First-principles data

When the band of the O-H stretch of hydrogen-bonded OH bonded to Si (the highest in wavenumber of 3 such; 3 modes per cell) at the reacting site after the step O-H* + HfCl4 → O-HfCl3* + HCl on 4H-SiC(0001) passivated with one OH group per surface silicon (1.0 nm² per periodic cell) is calculated with rev-vdW-DF2 (remark: not checked against measurements; an idealized termination; the product may have lower forms), the infrared intensity per cell for polarization perpendicular to the surface is 21 km/mol. When the band of the umbrella of CH3 bonded to Si (2 modes per cell) at the reacting site after the step O-H* + SiMe3(NEt2) → O-SiMe2(NEt2)* + CH4 on a-SiO2 (4.1 OH/nm²) (1.5 nm² per periodic cell) is calculated with r2SCAN+rVV10 (remark: not checked against measurements; one small patch, and a learned potential made the glass; the product may have lower forms), the infrared intensity per cell for polarization perpendicular to the surface is 24 km/mol.